- Zn3CdSb4P4 (P1, triclinic): SG4 energy of mixing from CdSbP and ZnSbP in the C2 structure 7.475 meV/atom